{"formula": "tetragonal ordered In0.5Al0.5Te", "sg": "I4/mcm, tetragonal", "xc": "r²SCAN with spin-orbit coupling", "E_inv (r2SCAN, negative for inverted bands) [eV]": 1.05}